formula & space group & case & method & remark & result \\
\hline
amorphous In-Ga-Zn oxide (In:Ga:Zn = 1:3:2) & - & H atom (of a hydroxyl; nearest O at 0.968 and 2.35 Å; its O has Ga at 1.85 Å (which has 4 O), Zn at 2.12 Å (5 O)) at interstitial H (charge +1; as a hydroxyl; nearest metals Ga at 2.4 Å, Zn at 2.5 Å, Zn at 2.8 Å, Zn at 2.9 Å and Zn at 2.9 Å) & HSE06 on r²SCAN geometries & such values missed their lab check, which had only other elements; a learned potential made the glass & quadrupole coupling C_Q of ²H 0.291 MHz; field-gradient asymmetry η 0.08 \\
gaseous AsF & - & name: arsenic monofluoride & ωB97M-V//ωB97X-D3(BJ) & - & change in the cation's energy on relaxing from the neutral's geometry -0.11 eV; change in the anion's energy on relaxing from the neutral's geometry -0.10 eV \\
gas-phase dissociation BH2Me → BHMe + H & - & - & B2GP-PLYP-D3(BJ)//ωB97X-D3(BJ) & not checked against measurements & bond dissociation energy at 0 K 4.36 eV \\
electron-impact polar dissociation of YF gas to F⁻ + Y⁺ & - & - & B2GP-PLYP-D3(BJ)//ωB97X-D3(BJ) & not checked against measurements; a ground state's spin is unsure & thermochemical threshold energy at 0 K 9.69 eV \\
the gas-phase dissociative ionization e⁻ + SiMe3(NHSiMe3) → SiMe3⁺ + NHSiMe3 + 2 e⁻ & - & - & r²SCAN-D4//ωB97X-D3(BJ) & not checked against measurements & thermochemical threshold energy at 0 K 10.92 eV \\
Si & Fd-3m & knocked-on silicon atom, coordination 4 Si, 144-atom box, 0 K, recoil angle ≈3° to [100] and 52° to a PKA-to-neighbor bond vector, impact parameter b = 1.9 Å for Si 1.4 Å ahead & r²SCAN molecular dynamics & - & greatest kinetic energy of any other atom (after a recoil of 6.91 eV) 1.0 eV; greatest kinetic energy of any other atom (after a recoil of 9.95 eV) 1.4 eV; greatest kinetic energy of any other atom (after a recoil of 11.9 eV) 1.2 eV; greatest kinetic energy of any other atom (after a recoil of 14.3 eV) 1.8 eV; greatest kinetic energy of any other atom (after a recoil of 15.7 eV) 1.6 eV; greatest kinetic energy of any other atom (after a recoil of 17.2 eV) 2.5 eV \\
a-In–Ga–Zn–O with cation ratio In:Ga:Zn = 3:2:1 & - & Ga atom (bonded to 4 O; 3.84 Å from the defect) at an O vacancy (charge +2; the missing O was bonded to 4 In; nearest metals In at 2.4 Å, In at 2.6 Å, In at 2.6 Å, In at 2.7 Å and Ga at 3.8 Å) & HSE06 on r²SCAN geometries & such values missed their lab check; a learned potential made the glass & quadrupole coupling C_Q of ⁷¹Ga -14.2 MHz \\
interfacial Si in the Rh(111)/N-TaN(0001) coincidence interface (N-terminated TaN, WC structure type) & - & 1 solute per 1.00 nm², 16:13 surface unit cell match, twist angle 13.9°, TaN strain 1.5% and 1.5% & r2SCAN & not checked against measurements; an idealized interface, with no sites tried inside the TaN; the host has moments that may be an artifact; the fracture surfaces are metastable & free-surface segregation energy from a substitutional site in bulk Rh (negative if bound) (solute on the Rh fracture surface) -0.61 eV \\